Gd1 O4 Pa1 (I41/amd) was studied in HSE06, where its ΔEf equals -3.8 eV atom⁻¹. GaSbO4 (gallium antimonate) (I41md) was studied in r2SCAN+rVV10, where its ΔEf equals -1.9 eV atom⁻¹. Within r2SCAN+rVV10, ordered In0.8Ga0.2As (I-4m2) is found to have a ΔEf of -0.4 eV atom⁻¹. Within PBEsol, Ba3 Mg4 Na8 O32 P8 Sr1 (P-3) is found to have a ΔEf of -2.6 eV atom⁻¹. Within r2SCAN, Cs1 Lu10 Na5 O18 (C2/m) is found to have a ΔEf of -3.2 eV atom⁻¹. As7 Bi1 Ga8 (F-43m) was studied in HSE06, where its ΔEf equals -0.4 eV atom⁻¹. Within r2SCAN, Ag2GaO3 (C2/m) is found to have a ΔEf of -1.0 eV atom⁻¹. Within r2SCAN+rVV10, K1 La7 Pt2 Rh2 Te6 (P-3m1) is found to have a ΔEf of -1.5 eV atom⁻¹. Li2ZrO3 (Fddd) was studied in r2SCAN, where its ΔEf equals -2.9 eV atom⁻¹. When Li2ZrO3 (C2/c) is measured, the formation enthalpy is -1762.3 kJ/mol (298 K). Within HSEsol, Au8In7SnSe16 (P-4) is found to have a ΔEf of -0.4 eV atom⁻¹. Within r2SCAN, ordered Ba0.875Ca0.125O2 (I-42m) is found to have a ΔEf of -2.1 eV atom⁻¹. Within r2SCAN, Ga2 Ge1 O5 (P2/m) is found to have a ΔEf of -1.9 eV atom⁻¹. Au1 Fe2 (I41/amd) was studied in r2SCAN, where its ΔEf equals 0.1 eV atom⁻¹. Within r2SCAN, Ba1 Bi1 O6 Te1 Tl1 (P4/nmm) is found to have a ΔEf of -1.6 eV atom⁻¹. LiLa2TaO6 (P21/c) was studied in HSE06, where its ΔEf equals -3.2 eV atom⁻¹. C9 Cu1 N12 Ti24 (P-3m1) (no spin) was studied in r2SCAN, where its ΔEf equals -1.4 eV atom⁻¹. Ge1 O24 V5 Y6 (I-4m2) was studied in r2SCAN+U, where its ΔEf equals -3.1 eV atom⁻¹. Within r2SCAN, Cu1 Ge1 Zr1 (I4/mmm) is found to have a ΔEf of -0.6 eV atom⁻¹. Sb1 Se3 Yb1 (P21/c) was studied in r2SCAN+D4, where its ΔEf equals -1.1 eV atom⁻¹. Within r2SCAN+rVV10, Ba3 La1 Li1 O8 Te1 (Cmcm) is found to have a ΔEf of -2.7 eV atom⁻¹. SnSe2 (tin(IV) selenide) (Fd-3m) was studied in r2SCAN+rVV10, where its ΔEf equals -0.4 eV atom⁻¹. As measured, SnSe2 (P-3m1) has a formation enthalpy of -124.7 kJ/mol, or -0.4308 eV/atom (298 K). Al1 Co1 O3 (Pna21) was studied in r2SCAN, where its ΔEf equals -2.2 eV atom⁻¹. Within r2SCAN, C6 N3 Ta8 (P-31m) is found to have a ΔEf of -0.8 eV atom⁻¹. F1 N1 Si1 (R3m) was studied in r2SCAN+rVV10, where its ΔEf equals -2.1 eV atom⁻¹. Ga7 Mn3 (C2/m) was studied in r2SCAN, where its ΔEf equals 0.0 eV atom⁻¹. Within r2SCANh, beta-ferric molybdate is found to have a ΔEf of -2.0 eV atom⁻¹. Experimentally, Fe2Mo3O12 (P21/c) has a formation enthalpy of -2937 kJ/mol, or -1.791 eV/atom. Mo1 Na4 O5 (P-1) was studied in r2SCAN, where its ΔEf equals -2.1 eV atom⁻¹. TiP-type ZrAs (P63/mmc) was studied in r2SCAN, where its ΔEf equals -1.3 eV atom⁻¹. TiGa3 (Pm-3m) was studied in r2SCAN, where its ΔEf equals -0.3 eV atom⁻¹. Within r2SCAN+U, O24 Os1 Ti11 (C222) is found to have a ΔEf of -3.1 eV atom⁻¹. Within r2SCAN, Dy3 O6 Sb1 (I213) is found to have a ΔEf of -3.2 eV atom⁻¹. Bi3 In5 O12 (Ia-3d) was studied in r2SCANh, where its ΔEf equals -1.5 eV atom⁻¹.